Calculations on U10C2S3 in P-3m1 with r²SCAN (remark: the magnetic order is undecided) yield a magnetic moment of 0.1 μB/atom.

Calculations on ScOI in Pmmn with r2SCAN+rVV10 yield a magnetic moment of 0.0 μB/atom.

With r2SCAN+rVV10, we obtain for rubidium niobate in P4bm a magnetic moment of 0.0 μB/atom.

Calculations on KBaMg3As3 in P4/nmm with r2SCAN+rVV10 yield a magnetic moment of 0.0 μB/atom.

Calculations on Mn7Fe2O10 in P2 with r2SCAN+U (remark: the magnetic order is undecided) yield a magnetic moment of 0.3 μB/atom.

Calculations on La2FeGaN4 in C2 with r2SCAN+rVV10 yield a magnetic moment of 0.0 μB/atom.

Calculations on K2GeAs2 in Ibam with r2SCAN+rVV10 yield a magnetic moment of 0.0 μB/atom.

With GGA-PBE, we obtain for Rh3Be5 in I4/mmm a magnetic moment of 0.0 μB/atom.